hydroxylated hexagonal La2O3(0001), with 10.0 OH per nm², Cl atom (bonded to La of the surface; accepting 3 H bonds from O) of reacted Cl2 (split into 2 × Cl (on La)), coverage 0.83 per nm² by r2SCAN on r2SCAN+rVV10 geometries (remark: one of several forms of this termination; the surface is metastable, as it has a lower form; other products may be lower) → Bader charge of Cl (ground state) -0.79 e
bare, unpassivated (110) GaAs, Cl atom (bonded to Cl) of intact adsorbed Cl2, adsorbate coverage of 0.74 per nm² by r2SCAN on r2SCAN+rVV10 geometries (remark: at best metastable, as a reacted form is lower) → Bader charge of Cl (ground state) -0.27 e